Calculated properties

- Ni$_{3}$GaAs$_{3}$ (#31): r2SCAN+rVV10 cell volume per atom 14.8 Å3/atom
- MnFeRuSn (I-4m2): DFT (r2SCAN) site magnetic moment (max.) 3.72 μB, magnetisation μ$_{0M}$ 0.00 T, magnitude of the spin polarisation P at the Fermi energy 0.00 %, ferromagnetic stabilization energy relative to the lowest competing magnetic order -73 meV per magnetic atom
- TaNF2 (Pmc21): r2SCAN+rVV10 density 6.23 g cm⁻³, energy above the convex hull of competing phases 134 meV per atom, cohesive energy 6.21 eV/atom
- Ag$_{3}$InGeO$_{5}$ (#8): DFT (r2SCAN) cell volume per atom 13.4 Å3/atom
- Ba$_{2}$CuZrN$_{3}$ (#123): DFT (r2SCAN) cell volume per atom 19.2 Å3/atom
- CrNb$_{2}$Se$_{4}$ (#12): r2SCAN+rVV10 energy lowering from the most stable collinear to a spiral spin structure 0.0 meV per magnetic atom, spin rotation per unit length along the spiral propagation direction 0 ° per nm, canting angle from collinear alignment of the spin spiral's closest spins that rotate relative to each other 0.00 deg
- Al$_{3}$SiBC$_{4}$ (#160): derived from diffusion Monte Carlo on cohesion (with LDA's fixed nodes) and from the RPA on formation and cohesion (on r2SCAN's orbitals) RPA underestimation of the cohesive energy 0.37 eV/atom
- MnPd$_{8}$ (#12): DFT (r2SCAN) site magnetic moment (max.) 4.18 μB, magnetisation μ$_{0M}$ 0.58 T, magnitude of the spin polarisation P at the Fermi energy 39 %, ferromagnetic stabilization energy relative to the lowest competing magnetic order 36 meV per magnetic atom
- TiTc$_{3}$O$_{12}$ (#229): DFT (r2SCAN) calculated band-gap energy 0.00 eV
- YRhSb (#62), (2 0 1) facet: DFT (r2SCAN) electron work function 3.54 eV
- ZrWN$_{2}$ (#62), (1 1 1) facet: DFT (r2SCAN) electron work function 3.72 eV
- LiFe(SO4)F (C2/c): r2SCAN+U ΔE$_{f}$ -2.02 eV/atom
- BaSe (Immm): r2SCAN+rVV10 ΔE$_{f}$ -2.25 eV/atom; vs expt.: BaSe (Fm-3m): formation enthalpy -378.7 kJ/mol, or -1.962 eV/atom (powder, 298.15 K, aqueous solution calorimetry)
- HgSnGeAs$_{2}$ (#74): r2SCAN+rVV10 calculated band-gap energy 0.00 eV
- CdTh$_{5}$Se$_{4}$ (#166): r2SCAN+rVV10 net magnetic moment μ 0.00 μB/atom
- SrCuC (#139): DFT (r2SCAN) net magnetic moment μ 0.00 μB/atom